Calculated properties

With r2SCAN+rVV10, we obtain for non-crystalline Hf₀.₆₅Mg₀.₂₇Sr₀.₀₈O₁.₅₁N₀.₁ (remark: a learned potential made the glass) a mean Born effective charge of hafnium of 4.72 e, a mean Born effective charge of magnesium of 2.10 e, a mean Born effective charge of nitrogen of -2.91 e, a mean Born effective charge of oxygen of -2.37 e and a mean Born effective charge of strontium of 2.60 e.
Calculations on amorphous Si59Mg33Al8 oxide with r2SCAN+rVV10 (remark: a learned potential made the glass) yield a harmonic specific heat at 500 K of 1.01 J/(g K) and a harmonic specific heat at 600 K of 1.07 J/(g K).
With r2SCAN meta-GGA, we obtain for a-Fe₇₃Al₁₈Ta₉ (remark: a learned potential made the glass; some cells are partly ordered; this method failed its lab check) a vibrational contribution to the thermal conductivity at 300 K of 0.72 W m-1 K-1.
With r2SCAN meta-GGA, we obtain for amorphous Ti59Mo27Pd14 (remark: a learned potential made the glass; this method failed its lab check) a κ_tot at 600 K of 10.4 W m-1 K-1.
With r2SCAN+rVV10, we obtain for non-crystalline HfO₂–Al₂O₃–Ta₂O₅ (63 mol% HfO₂, 19.9 mol% Al₂O₃, 17.1 mol% Ta₂O₅) (remark: a learned potential made the glass) a harmonic specific heat at 500 K of 0.389 J/(g K) and a harmonic specific heat at 600 K of 0.404 J/(g K).
With r2SCAN+D3, we obtain for amorphous Ge17Ga15S68 (remark: a learned potential made the glass) an energy of formation (E_form) of -0.360 eV/atom.
Calculations on non-crystalline Se₆₁S₃₄Sb₅ with r2SCAN+rVV10 (remark: a learned potential made the glass) yield a harmonic specific heat at 500 K of 0.372 J/(g K) and a harmonic specific heat at 600 K of 0.376 J/(g K).
With HSE06 hybrid DFT, we obtain for the Ag interstitial (Agᵢ) in non-crystalline Al₄₀O₆₀ (averaged over sites) (remark: this method missed its lab check; a learned potential made the glass) an ε_vert(+2→+1) − E_VBM of 2.03 eV, a vertical charge transition level below the CBM, charge +2 to +1 of 3.41 eV, an ε_vert(0→+1) − E_VBM of 2.67 eV, a vertical charge transition level below the CBM, charge 0 to +1 of 2.80 eV, an ε_vert(-1→0) − E_VBM of 2.76 eV and a vertical charge transition level below the CBM, charge -1 to 0 of 2.70 eV.
Calculations on non-crystalline Se₆₈.₁Si₁₇Te₁₄.₉ with a learned potential yield a density of 3.910 g/cc, a total atom concentration of 30.345 atoms/nm³ and a mean coordination number of 2.356.
Calculations on amorphous Si74Al15Ti11 oxide with r2SCAN with HSE06's shift (remark: a learned potential made the glass) yield a computed optical gap E_opt from Tauc extrapolation of 4.519 eV and a real part of the refractive index at 633 nm of 1.569.
Calculations on non-crystalline Al₂O₃–CaO (44.9 mol% Al₂O₃, 55.1 mol% CaO) with r2SCAN meta-GGA (remark: a learned potential made the glass) yield a static dielectric constant of 9.668.
Calculations on $\mathrm{Cu_{i}}$ in a-In–Ga–Zn–O (14.3 at.% In, 14.3 at.% Ga, 14.3 at.% Zn and 57.1 at.% O) (site-averaged) with r2SCAN meta-GGA (remark: the same calculation in HSE06 failed its lab check; a learned potential made the glass) yield a trap level Et − Ev (2+/3+) of -0.04 eV and a trap level Et − Ev (+/2+) of 1.09 eV.